r2SCAN+rVV10 with HSE06 band edges gives LuNiSb(110) covered by La2O2Te(103) a valence band discontinuity ΔEv (positive if higher in La2O2Te) of -1.24 eV and a conduction band discontinuity ΔEc (positive if higher in La2O2Te) of 1.04 eV.